Simulation summary

formula & system & method & remark & classical electron trapping barrier from configuration-coordinate potential energy curves, defect charge +4 before capture [eV] \\
\hline
monoclinic gallium sesquioxide & point defect Re$_\text{Ga}$, 6-fold O-coordinated Ga site, mean distance 2.00 Å, total magnetic moment 0 μB for q = +4 and 1 μB for q = +3, metastable configuration for q = +4 & r2SCAN & one charge would lose its carrier to a band; from an extrapolated curve; such barriers missed their lab check, and real ones can be far lower & 1.37 \\